DFT results

[transition-state theory on ωB97M-V//r2SCAN+rVV10] a-SiO2 with a surface OH coverage of 4.1 per nm², dicarbonyl(methylcyclopentadienyl)(nitrosyl)molybdenum adsorbed on a full inhibitor layer of bis(dimethylamino)dimethylsilane (bound by SiMe2(NMe2)2 + H* → SiC4H12N* + C2H7N; 2.1 per nm²), less one molecule per cell,, cell footprint 1.45 nm² (remark: not checked against measurements; one patch of a glass that a learned potential made; the reference layer relaxed to a lower form; the slab has a lower form; with estimated vibrations): Arrhenius desorption activation energy of the intact molecule at 250 °C = 0.77 eV, log10 of the first-order rate constant for molecular desorption in s⁻¹ at 150 °C = 8.7, log10 of the first-order rate constant for molecular desorption in s⁻¹ at 250 °C = 10.5, log10 of the first-order rate constant for molecular desorption in s⁻¹ at 350 °C = 11.7
[transition-state theory on rev-vdW-DF2//r2SCAN+rVV10] bare (111) face of copper, bis(ethylcyclopentadienyl)ruthenium adsorbed on a full inhibitor layer of butyl(dimethylamino)dimethylsilane (bound by SiMe2(nBu)(NMe2) → SiC8H20N* + ½ H2; 1.3 per nm²), cell footprint 1.48 nm² (remark: not checked against measurements; with estimated vibrations): Arrhenius desorption activation energy of the intact molecule at 250 °C = 0.66 eV, log10 of the first-order rate constant for molecular desorption in s⁻¹ at 150 °C = 10.4, log10 of the first-order rate constant for molecular desorption in s⁻¹ at 250 °C = 11.9, log10 of the first-order rate constant for molecular desorption in s⁻¹ at 350 °C = 12.9
[transition-state theory on rev-vdW-DF2//r2SCAN+rVV10] bare W(110), tetrakis(dimethylamido)molybdenum adsorbed on a full inhibitor layer of aniline (bound by aniline → C6H6N* + ½ H2; 2.7 per nm²), 1.48 nm² cell (remark: not checked against measurements; with estimated vibrations): Arrhenius desorption activation energy of the intact molecule at 250 °C = 0.60 eV, log10 of the first-order rate constant for molecular desorption in s⁻¹ at 150 °C = 11.5, log10 of the first-order rate constant for molecular desorption in s⁻¹ at 250 °C = 12.9
[transition-state theory on HSE06-D3(BJ)//r2SCAN+rVV10] a-HfO2 with a surface OH coverage of 6.7 per nm², HfCl4 adsorbed on a full inhibitor layer of butyltrihydroxysilane (bound by Si(nBu)(OH)3 + OH* → SiC4H11O3* + H2O; 4.2 per nm²), less one molecule per cell,, cell footprint 1.19 nm² (remark: not checked against measurements; one patch of a glass that a learned potential made; the reference layer relaxed to a lower form; with estimated vibrations): Arrhenius desorption activation energy of the intact molecule at 250 °C = 1.70 eV, log10 of the first-order rate constant for molecular desorption in s⁻¹ at 150 °C = -3.0, log10 of the first-order rate constant for molecular desorption in s⁻¹ at 250 °C = 0.9, log10 of the first-order rate constant for molecular desorption in s⁻¹ at 350 °C = 3.5
[transition-state theory on optB88-vdW//r2SCAN+rVV10] TiN(100) (clean surface), GaCl3 adsorbed on a full inhibitor layer of aniline (bound by aniline → C6H6N* + ½ H2; 4.5 per nm²), cell footprint 1.78 nm² (remark: not checked against measurements; its electronic state is in doubt; with estimated vibrations): Arrhenius desorption activation energy of the intact molecule at 250 °C = 0.88 eV, log10 of the first-order rate constant for molecular desorption in s⁻¹ at 150 °C = 6.9, log10 of the first-order rate constant for molecular desorption in s⁻¹ at 250 °C = 9.0, log10 of the first-order rate constant for molecular desorption in s⁻¹ at 350 °C = 10.3
[transition-state theory on rev-vdW-DF2//r2SCAN+rVV10] amorphous Ta2O5 with 4.7 OH per nm², MoCl5 adsorbed on a full inhibitor layer of butanethiol (bound by BuSH + OH* → C4H9S* + H2O; 3.1 per nm²), less one molecule per cell,, 1.27 nm² cell (remark: not checked against measurements; one patch of a glass that a learned potential made; the slab has a lower form; with estimated vibrations): Arrhenius desorption activation energy of the intact molecule at 400 °C = 1.24 eV, log10 of the first-order rate constant for molecular desorption in s⁻¹ at 250 °C = 5.4, log10 of the first-order rate constant for molecular desorption in s⁻¹ at 400 °C = 8.1, log10 of the first-order rate constant for molecular desorption in s⁻¹ at 550 °C = 9.7
[transition-state theory on rev-vdW-DF2//r2SCAN+rVV10] a-Si3N4 slab terminated by NH2 (4.3 nm⁻²) and NH (4.3 nm⁻²), tris(methylcyclopentadienyl)yttrium adsorbed, cell footprint 1.16 nm² (remark: not checked against measurements; one patch of a glass that a learned potential made; the reference surface relaxed to a lower form; the slab has a lower form): Arrhenius desorption activation energy of the intact molecule at 250 °C = 1.21 eV, log10 of the first-order rate constant for molecular desorption in s⁻¹ at 150 °C = 5.0, log10 of the first-order rate constant for molecular desorption in s⁻¹ at 250 °C = 7.7, log10 of the first-order rate constant for molecular desorption in s⁻¹ at 350 °C = 9.6, log10 of the first-order rate constant for molecular desorption in s⁻¹ at 450 °C = 10.9
[transition-state theory on optB88-vdW//r2SCAN+rVV10] bare Co(0001), MoCl5 adsorbed on a full inhibitor layer of butylphosphonic acid (bound by BuPO3H2 → PC4H10O3* + ½ H2; 5.4 per nm²), less one molecule per cell,, 1.47 nm² cell (remark: not checked against measurements; each molecule is taken to wait as the bound ion; it binds more strongly between the inhibitors; the adsorbed precursor is ionized, so this holds only at about one per cell; with estimated vibrations): Arrhenius desorption activation energy of the intact molecule at 400 °C = 1.31 eV, log10 of the first-order rate constant for molecular desorption in s⁻¹ at 250 °C = 4.2, log10 of the first-order rate constant for molecular desorption in s⁻¹ at 400 °C = 7.0, log10 of the first-order rate constant for molecular desorption in s⁻¹ at 550 °C = 8.8
[transition-state theory on HSE06-D3(BJ)//r2SCAN+rVV10] hydroxylated rutile-type SnO2(110) with 4.7 μ1-OH and 4.7 μ2-OH per nm², tricarbonyl(trimethylenemethane)ruthenium adsorbed, cell footprint 1.29 nm² (remark: not checked against measurements; sensitive to the slab's thickness): Arrhenius desorption activation energy of the intact molecule at 250 °C = 0.49 eV, log10 of the first-order rate constant for molecular desorption in s⁻¹ at 150 °C = 11.0, log10 of the first-order rate constant for molecular desorption in s⁻¹ at 250 °C = 12.2, log10 of the first-order rate constant for molecular desorption in s⁻¹ at 350 °C = 12.9
[transition-state theory on rev-vdW-DF2//r2SCAN+rVV10] θ-TaN(0001) with every next-layer N site taken by NH, (dimethylamino)trimethylsilane adsorbed, cell footprint 0.89 nm² (remark: not checked against measurements; a structure isn't fully relaxed; its electronic state is in doubt): Arrhenius desorption activation energy of the intact molecule at 250 °C = 0.47 eV, log10 of the first-order rate constant for molecular desorption in s⁻¹ at 150 °C = 11.8, log10 of the first-order rate constant for molecular desorption in s⁻¹ at 250 °C = 12.9
[transition-state theory on optB88-vdW//r2SCAN+rVV10] clean TiSi2(001) with the C54 structure, tricarbonyl(trimethylenemethane)ruthenium adsorbed on a full inhibitor layer of bis(dimethylamino)dimethylsilane (bound by SiMe2(NMe2)2 → SiC4H12N* + C2H6N*; 1.3 per nm²), less one molecule per cell,, cell footprint 1.57 nm² (remark: not checked against measurements; the adsorbed molecule has taken so much charge that it has all but reacted; the slab has a lower form; with estimated vibrations): Arrhenius desorption activation energy of the intact molecule at 250 °C = 2.84 eV, log10 of the first-order rate constant for molecular desorption in s⁻¹ at 150 °C = -14.6, log10 of the first-order rate constant for molecular desorption in s⁻¹ at 250 °C = -8.1, log10 of the first-order rate constant for molecular desorption in s⁻¹ at 350 °C = -3.7
[transition-state theory on r2SCAN+rVV10] bare (0001) face of ruthenium, H2O adsorbed on a full inhibitor layer of 1-hexyne (bound by BuCCH → C6H9* + ½ H2; 6.3 per nm²), cell footprint 1.57 nm² (remark: this method missed its lab check on layers' densities and losses): Arrhenius desorption activation energy of the intact molecule at 250 °C = 0.06 eV, log10(ν_des / s⁻¹) for desorption of the intact molecule at 250 °C = 13.1, log10 of the first-order rate constant for molecular desorption in s⁻¹ at 150 °C = 12.4, log10 of the first-order rate constant for molecular desorption in s⁻¹ at 250 °C = 12.5, log10 of the first-order rate constant for molecular desorption in s⁻¹ at 350 °C = 12.6, log10 of the first-order rate constant for molecular desorption in s⁻¹ at 450 °C = 12.6
[transition-state theory on r2SCAN+rVV10] a-MoO3 with 4.1 OH/nm² (Mo native oxide model), H2O adsorbed on a full inhibitor layer of butylphosphonic acid (bound by BuPO3H2 + OH* → PC4H10O3* + H2O; 3.4 per nm²), cell footprint 1.46 nm² (remark: this method missed its lab check on layers' densities and losses; one patch of a glass that a learned potential made): Arrhenius desorption activation energy of the intact molecule at 250 °C = 0.35 eV, log10(ν_des / s⁻¹) for desorption of the intact molecule at 250 °C = 15.4, log10 of the first-order rate constant for molecular desorption in s⁻¹ at 150 °C = 11.3, log10 of the first-order rate constant for molecular desorption in s⁻¹ at 250 °C = 12.1, log10 of the first-order rate constant for molecular desorption in s⁻¹ at 350 °C = 12.6, log10 of the first-order rate constant for molecular desorption in s⁻¹ at 450 °C = 13.0
[transition-state theory on r2SCAN+rVV10] TiC(100) (clean surface), MoOCl4 adsorbed, cell footprint 1.21 nm² (remark: not checked against measurements): Arrhenius desorption activation energy of the intact molecule at 250 °C = 3.75 eV, log10(ν_des / s⁻¹) for desorption of the intact molecule at 250 °C = 18.8, log10 of the first-order rate constant for molecular desorption in s⁻¹ at 150 °C = -26.0, log10 of the first-order rate constant for molecular desorption in s⁻¹ at 250 °C = -17.4, log10 of the first-order rate constant for molecular desorption in s⁻¹ at 350 °C = -11.6, log10 of the first-order rate constant for molecular desorption in s⁻¹ at 450 °C = -7.4
[transition-state theory on r2SCAN+rVV10] bare (111) face of rhodium, tetrakis(dimethylamido)hafnium adsorbed on a full inhibitor layer of (dimethylamino)trimethylsilane (bound by SiMe3(NMe2) → SiC5H14N* + ½ H2; 2.0 per nm²), less one molecule per cell,, cell footprint 0.99 nm² (remark: not checked against measurements; r2SCAN+rVV10's magnetism here may be an artefact; with estimated vibrations): Arrhenius desorption activation energy of the intact molecule at 250 °C = 1.15 eV, log10(ν_des / s⁻¹) for desorption of the intact molecule at 250 °C = 19.1, log10 of the first-order rate constant for molecular desorption in s⁻¹ at 150 °C = 5.3, log10 of the first-order rate constant for molecular desorption in s⁻¹ at 250 °C = 8.0, log10 of the first-order rate constant for molecular desorption in s⁻¹ at 350 °C = 9.8
[transition-state theory on HSE06-D3(BJ)//r2SCAN+rVV10] wurtzite CoO(0001) with 5.7 bridging OH per nm² (a model of native cobalt oxide), ethanol adsorbed, cell footprint 1.40 nm² (remark: not checked against measurements; includes a rearrangement of the surface): Arrhenius desorption activation energy of the intact molecule at 250 °C = 1.06 eV, log10 of the first-order rate constant for molecular desorption in s⁻¹ at 150 °C = 4.0, log10 of the first-order rate constant for molecular desorption in s⁻¹ at 250 °C = 6.4, log10 of the first-order rate constant for molecular desorption in s⁻¹ at 350 °C = 8.1, log10 of the first-order rate constant for molecular desorption in s⁻¹ at 450 °C = 9.2